First-principles data

Compound	Symmetry	Case	Method	Remark	Result
Ti3AlC(001)/m-HfO2(001)/Ti3AlC(001) stack	-	O atom (bonded to 1 Al at 2.01 Å, 1 Ti at 2.03 Å and 2 Hf at 2.09 to 2.12 Å; 2.4 Å from the defect's centre; 1.5 Å into the monoclinic HfO2(001) from the electrode's outer plane) at interstitial H (1.8 Å into the monoclinic HfO2(001) from the electrode's outer plane) in a stack	r2SCAN ΔSCF	atoms' shifts narrowly missed their lab check; one small model of the interface; the stack's own moments are left out; the oxide's binding energies are probably too high	core-level O 1s binding energy (from the Fermi level, calibrated to one measured line) 531.31 eV
4H-silicon carbide	-	B_Si-Vac_Si pair, most favourable atomic arrangement for each defect charge	r²SCAN	the spin is unsure; the pair may not be bound; not checked against measurements	relaxation volume (charge -3, Fermi level at the valence band top) -2.0 Å³; relaxation volume (charge -3, Fermi level at the conduction band bottom) -3.1 Å³; slope of the formation energy with tensile biaxial strain in the (001) plane (charge -3, Fermi level at the valence band top) 170 meV/%; slope of the formation energy with tensile strain under uniaxial stress along [100] (charge -3, Fermi level at the valence band top, minimum over orientations) 38 meV/%; slope of the formation energy with tensile strain under uniaxial stress along [100] (charge -3, Fermi level at the valence band top, maximum over orientations) 94 meV/%
a single Mn adatom on monolayer WS2 under 3% of biaxial tension	-	-	r2SCAN+rVV10	this method missed its lab check on barriers; may depend on the cell and k-mesh; functionals disagree on its spin	hopping diffusion barrier in the easiest direction 0.270 eV
a 5-atom Fe cluster on Si(111), with one CH3 on each top Si atom	-	lowest form found, unreacted with the surface	PBEsol	the same calculation in r2SCAN+rVV10 missed its lab check; may include a change of the surface itself; an atom lies within the surface; the lowest form lies wholly beneath the top layer; a cluster reacted with the surface in this method; the flat form isn't level	binding energy per atom against isolated adatoms (positive if bound) 0.66 eV; energy to detach one atom as an isolated adatom 1.21 eV; energy per atom relative to the bulk metal 0.66 eV; binding energy per atom against free atoms (positive if bound) 5.00 eV; energy to split into adsorbed clusters of 3 and 2 atoms 2.12 eV
monoclinic HfO2	P21/c	F on O's site next to Nb on Hf's site, charge +1, spin 1/2, on the O site with 3 Hf at a mean 2.08 Å, about C1 symmetry, nucleus: O with 1 Nb at 2.14 Å and 3 Hf at 2.14 to 2.26 Å, 2.14 Å from the atom with the most spin	HSE06	-	principal ¹⁷O hyperfine value (smallest in size) 3.55 MHz; principal ¹⁷O hyperfine value (middle in size) 5.60 MHz; principal ¹⁷O hyperfine value (largest in size) -8.44 MHz; core-polarization part of the isotropic ¹⁷O hyperfine coupling 1.69 MHz
near-interface Ge dangling bond with two Si and one Ge back-bonds at SiO2 on strain-relaxed Si0.5Ge0.5(001)	-	0.5 Å into the Si0.5Ge0.5 from interface 2, total charge 0, reaction: Ge• + NH3 → Ge-NH2 + H	HSE06 + transition-state theory with a kT/h prefactor	one path at one site in one model; the bonds that change differ from those named; the released atom ends up bonded, not free; not checked against measurements	log10 of the zero-point-corrected reverse rate per second (at 125 °C) 8.3; log10 of the zero-point-corrected reverse rate per second (at 400 °C) 10.4
bare Mo(110)	-	ordered monolayer of the phosphonic acid C7H9O3P (R-PO(OH)2 → RPO3H* + ½ H2, R = benzyl)	r2SCAN+rVV10 on rev-vdW-DF2 geometries	not checked against measurements; a small difference, which magnifies errors	reaction energy per added molecule (on going from 3.58 to 4.09 per nm², negative if favourable) -4.2 eV; reaction energy per added molecule (on going from 4.09 to 4.77 per nm², negative if favourable) -2.0 eV
OH⁻(aq) cleavage of the Si-C linkage of SiF3-CH=CH2, a cluster representing a low-k film as made or after plasma	-	3 additional explicit H₂O, etchant at 1 mol L⁻¹, associative reaction path	ωB97M-V/C-PCM//B3LYP-D4	this method missed its lab check	Gibbs energy of the reactant complex relative to the separated reactants (25 °C) 42.7 kJ/mol; Gibbs energy of the first intermediate relative to the separated reactants (adduct, 25 °C) -62.1 kJ/mol; Gibbs energy of the second transition state relative to the separated reactants (Si-O forms, 25 °C) -25.7 kJ/mol; Gibbs energy of the second intermediate relative to the separated reactants (adduct, 25 °C) -28.5 kJ/mol; Gibbs energy of the third transition state relative to the separated reactants (Si-C breaks and H transfer, 25 °C) 62.1 kJ/mol; Gibbs energy of the product complex relative to the separated reactants (25 °C) -156.5 kJ/mol
hydroxylated β-Ga2O3(010), with 5.8 terminal OH and 5.8 bridging OH per nm²	-	etch step *Ga + *OH + HBr(g) → *Ga-Br + H2O(g) (HBr turning OH into H2O), 1.37 nm² cell	HSE06-D3(BJ)//r2SCAN+rVV10	not checked against measurements	adsorption energy before reaction (negative if bound) -0.40 eV; reaction energy (from the separated reactants to the separated products) -0.21 eV; reaction energy (from the separated reactants to the separated products, at the best site found) -0.87 eV; reaction energy (from the separated reactants to the adsorbed products, before desorption) -1.47 eV
As substitution for Si at the (103)[010] symmetric tilt GB in C11b-type WSi2	-	1.00 nm² per solute atom	r²SCAN	not checked against measurements	segregation energy from a substitutional site in bulk WSi2 (negative if bound) (most stable site) -0.26 eV
HfO2:(Al,W) in the polar Pca2₁ phase, on 6.25% and 3.12% of cation sites respectively	-	unstressed, disorder represented by a single Hf29Al2WO64 quasirandom cell	PBEsol	not checked against measurements; uncertain, as one strain is very soft	Hill bulk modulus 197 GPa; Hill shear modulus 103 GPa
SrO-terminated tetragonal SrTiO3(001), hydroxylated and reconstructed, with bridging OH (two Sr each) and lattice OH, plus 5.0 adsorbed HCl per nm²	-	1.21 nm² slab cell	HSE06//r2SCAN+rVV10	a rebuilt layer, which a real surface needn't reach	highest occupied level of the slab's upper half (relative to vacuum) -6.99 eV; lowest unoccupied level of the slab's upper half (relative to vacuum) -3.48 eV
otherwise clean (110)-oriented AlAs surface	-	reaction AsH2C(CH3)3(g) + Cl* → AsHC(CH3)3* + HCl(g) (exchange with a surface group; the molecule's H atom bonds to the surface group's Cl atom, and the rest of the molecule stays on the surface) at a surface Al atom, next to an H-covered As atom, in-plane cell area 1.36 nm²	RPBE//r2SCAN+rVV10	not checked against measurements; no saddle was found	activation barrier (from the adsorbed state) 1.86 eV
wurtzite GaN	P63mc	F on N's site next to P on N's site, charge +2, Cs symmetry, local vibrational mode: the 2nd highest of 4, in a phonon gap	r²SCAN	less sure, as it changed much in a smaller cell	share of the mode's kinetic energy (on the defect's P) 0.47; share of the mode's kinetic energy (on a nearby N) 0.23; share of the mode's kinetic energy (on a Ga 2.20 Å from the defect's P) 0.06; share of the mode's kinetic energy (on a Ga 2.18 Å from the defect's P) 0.04; angle of the motion from the c axis (for the defect's P) 39 degrees
a 2-atom Zn cluster on a free monolayer of MoS2, with one top S in 16 missing	-	lowest form found, unreacted with the surface	PBEsol	the same calculation in r2SCAN+rVV10 missed its lab check; each separated part has a vacancy of its own; the flat form isn't level	binding energy per atom against isolated adatoms (positive if bound) 0.00 eV; energy to detach one atom as an isolated adatom -0.01 eV
alpha-quartz silicon dioxide	-	N_O-Li_i pair, charge -1, spin 1/2, about C1 symmetry, nucleus: O with 2 Si at 1.62 to 1.71 Å, 1.71 Å from the atom with the most spin	r2SCAN on HSE06 geometries	this charge is never the stable one; in a test radical the isotropic part was over 25% off the all-electron value	isotropic ¹⁷O hyperfine coupling a -126 MHz; axial ¹⁷O hyperfine coupling b (A∥ = a + 2b) -23.5 MHz
solid Ga(CH2SiMe3)3 (CH2SiMe3 has SMILES C[Si](C)(C)[CH2-])	-	molecular crystal, space group P-1, 2 formula units per primitive cell, hypothetical packing copied from the In analogue	r2SCAN-D4//rev-vdW-DF2	the same calculation in rev-vdW-DF2 missed its lab check on differences between like compounds; melting and decomposition are ignored; this method overstates metal-organics' vapor pressures, on average over tenfold	log10 of the vapor pressure in Pa (0 °C) 2.0; log10 of the vapor pressure in Pa (25 °C) 3.5; log10 of the vapor pressure in Pa (50 °C) 4.7; log10 of the vapor pressure in Pa (100 °C) 6.7; sublimation temperature at a vapor pressure of 1 Torr 275 K
CaF2(111) facet	-	reaction Ca(NMe2)2* → Ca vacancy + Ca(NMe2)2(g) at a top Ca atom (originally bonded to 7 F), 1.52 nm² slab cell	rev-vdW-DF2//r2SCAN+rVV10	not checked against measurements; a state may be metastable	desorption energy of the etch product 4.83 eV
the reaction SiH3CH3* → SiH2CH3* + H* on Ni/Si-terminated NiSi(111) precovered with 5.2 CH3 per nm²	-	1.16 nm² cell	harmonic transition-state theory on RPBE//rev-vdW-DF2	DFT didn't follow the whole path; the reactant is unbound in this method, so this means little	log10 of the forward rate constant in s⁻¹ (200 °C) -1.3; log10 of the forward rate constant in s⁻¹ (300 °C) 0.7; log10 of the forward rate constant in s⁻¹ (400 °C) 2.1
clean (110) surface of GaP	-	reaction Zn(C2H5)2(g) → ZnC2H5* + C2H5* (dissociative adsorption; ZnC2H5 goes to the P atom and C2H5 to the Ga atom) at two bonded surface atoms (bare Ga and bare P), A_cell = 1.25 nm²	r2SCAN+rVV10	charges from the smooth valence density	total Bader charge of the atoms that came from the gas (with the products adsorbed) 0.04 e
amorphous In-Zn-O with In:Zn = 1:2	-	O atom (neighbours Zn at 1.96 Å (which has 4 O), Zn at 2.09 Å (4 O), In at 2.19 Å (6 O), In at 2.21 Å (6 O)), defect-free quenched configuration #3, spectral broadening 1 eV, measured ZnO peak used as the energy calibration standard	r2SCAN with half a core hole	such values missed their lab check; a learned potential made the glass	onset of the O K-edge absorption (where the cross-section reaches 0.25 Mb) 531.65 eV; centroid of the O K-edge absorption (over 528 to 548 eV) 538.57 eV; peak energy of the O K-edge absorption (1st of 2 peaks) 534.1 eV; peak energy of the O K-edge absorption (2nd of 2 peaks) 537.1 eV
gaseous S(NEtMe)2	-	name: bis(ethylmethylamido)sulfur	binary-encounter-Bethe (BEB) theory on Hartree-Fock orbitals with an ωB97M-V threshold	not checked against measurements	total electron-impact ionization cross section at 10 eV 0.467 Å²; total electron-impact ionization cross section at 12 eV 1.33 Å²; total electron-impact ionization cross section at 15 eV 3.18 Å²; total electron-impact ionization cross section at 20 eV 8.11 Å²; total electron-impact ionization cross section at 30 eV 15.8 Å²; total electron-impact ionization cross section at 50 eV 22.3 Å²
interstitial H near the interface of nitrided SiO2 on 4H-SiC(11-20)	-	host a-SiO2, depth from interface 1: 2.1 Å, bonded neighbors: 1 N at q = +1, 1 Si at q = -1	HISS	one site in one model; one charge is only metastable; its rebonding leaves an atom further out short of a bond; its depth differs with its charge; the same calculation in HSE06 missed its lab check	transition level above valence band of 4H-SiC (+1/0) 3.89 eV
borosilicate glass with four B to 15 Si (modelled as Si30B8O72)	-	reaction Si-O + H2 → Si-H + H-O of one molecule with one Si-O bond, at one 1.63 Å bond picked as typical, with the attacked Si bonded to 4 O, and the leaving O to 2 Si at an angle of 126° to the bond, at the transition state	r2SCAN+rVV10	the glass is a bond-switching model	Bader charge of the attacked Si 3.20 e; Bader charge of the leaving O -1.54 e; Bader charge of the molecule's attacking H -0.60 e; Bader charge of the transferred H 0.57 e
amorphous In-Ga-O with In:Ga = 1:5	-	O atom (neighbours Ga at 1.86 Å (which has 5 O), Ga at 1.89 Å (5 O), In at 2.11 Å (6 O)), defect-free quenched configuration #4, spectral broadening 1 eV, measured ZnO peak used as the energy calibration standard	LAK with a full core hole on r2SCAN geometries	such values missed their lab check; a learned potential made the glass	onset of the O K-edge absorption (where the cross-section reaches 0.25 Mb) 532.27 eV; centroid of the O K-edge absorption (over 528 to 548 eV) 539.26 eV; peak energy of the O K-edge absorption (1st of 2 peaks) 534.5 eV; peak energy of the O K-edge absorption (2nd of 2 peaks) 540.6 eV
a single Ga adatom on θ-TaN(0001), with a full layer of NH in the places of the next N	-	-	transition-state theory on rev-vdW-DF2	the same calculation in r2SCAN+rVV10 missed its lab check on barriers; an idealized termination; only a scale, as the barrier is under 3 kT	rate per path of hopping in the easiest direction (250 °C) 1.7e+11 s⁻¹; rate per path of hopping in the easiest direction (400 °C) 3.2e+11 s⁻¹
amorphous indium gallium zinc oxide with an atomic ratio of In:Ga:Zn = 2:3:1	-	Zn atom (bonded to 4 O; 3.40 Å from the defect) at interstitial H (charge -1; as a hydroxyl; nearest metals Ga at 2.6 Å, Ga at 2.6 Å, Ga at 2.8 Å, Ga at 3.4 Å and Zn at 3.4 Å)	r²SCAN	such values missed their lab check; a learned potential made the glass; it may ionize in a larger cell; metals trap two of the electrons, and in HSE06 such forms are almost never as stable as charge +1	quadrupole coupling C_Q of ⁶⁷Zn 17.2 MHz; field-gradient asymmetry η 0.51
Zr-site co-substituted SrZrO3 perovskite (1 Zn + 2 Ta, 8-f.u. cell)	-	lowest-energy configuration found, relaxed to zero stress, space group P-1	PBEsol	not checked against measurements	lowest zone-center optical phonon (40-atom cell, no LO-TO splitting) 63 cm-1; highest zone-center optical phonon (40-atom cell, no LO-TO splitting) 809 cm-1
hydroxylated alpha-phase Al2O3 (0001) with 15.3 × 10¹⁴ bridging OH groups per cm²	-	surface O atom (bonded to H and 2 Al, and to Ga of the adsorbate; donating 2 H bonds to O; 0.1 Å above the adsorbate-free surface's top heavy atom) beside the adsorbed product of the step O-H* + GaEt3 → O-GaEt2* + C2H6, surface coverage 0.73 nm⁻²	r2SCAN ΔSCF on r2SCAN+rVV10 geometries	its lab check passed, but had no case like this; the product may have lower forms	core-level O 1s binding energy (from the vacuum level of the adsorbate-free surface, calibrated to one measured line) 536.23 eV; core-level O 1s binding-energy shift (relative to the substrate's own line) 1.99 eV; initial-state part of the O 1s shift (relative to the substrate's own line) 1.62 eV; final-state (screening) part of the O 1s shift (relative to the substrate's own line) 0.37 eV
fluorine incorporated in place of oxygen in an amorphous oxide of In, Ga and Zn in the atomic ratio 1:1:2	-	-	r²SCAN	a learned potential made the glass; not checked against measurements	standard deviation over sites of the Fermi level, counted upwards from the conduction band minimum, at which the ion takes two electrons and parts into a neutral O vacancy and a distant ion (charge +1) 0.19 eV
initially unpassivated rhodium (100) surface with sulfur adsorbed to an areal density of 0.9 atoms/nm²	-	reaction H2S(g) → S(surface) + H2(g), 1.15 nm² slab cell	RPBE//r2SCAN+rVV10	r2SCAN+rVV10 missed its lab check	mean reaction energy (from zero up to this coverage) -2.33 eV
IGZO	-	primary O recoil, layered, Ga/Zn ordered, cell edges b < a < c, bound to 1 Ga and 3 In, 182 atoms in the cell, 0 K, PKA direction some 3° off [-100] (28° from the nearest bond direction), aimed 1.1 Å wide of the In atom 2.0 Å ahead, one 22.6 eV recoil trajectory	r2SCAN molecular dynamics	-	number of vacant Ga sites left 0.00; number of vacant In sites left 0.00; number of vacant O sites left 1; number of vacant Zn sites left 0.00; number of atoms left out of place (interstitial, shifted or on another element's site) 3; number of atoms that took a like atom's site 0.00